Computed values

Task: estimate the PBEsol result for a corundum-type V2O3(11-20) slab (R-3c) (slab thickness = 7.2 Å) (remark: doubtful: the cells may be in different spin or electronic states, so their differences needn't come from the stated change).
Answer: electronic density of states near the Fermi level (within about 0.2 eV) 0.524 states/eV per atom, spin polarization near EF 13.28 % and maximum local spin moment 0.756 Bohr magnetons

Q: What does r²SCAN+SOC give for a MgYRh(0 0 1) slab (Pnma) (slab thickness = 12.7 Å)?
A: The electronic density of states near the Fermi level (within about 0.2 eV) is 0.512 states/eV per atom.

Q: What does rVV10 give for a 2D form of Na2TcI6 (R-3) (1 monolayer)?
A: The electronic density of states near the Fermi level (within about 0.2 eV) is 1.527 states/eV per atom.

Q: What does HSE06+D3(BJ) give for a sheet of TiSTe (R-3m) (1 layer)?
A: The electronic density of states near the Fermi level (within about 0.2 eV) is 0.284 states/eV per atom.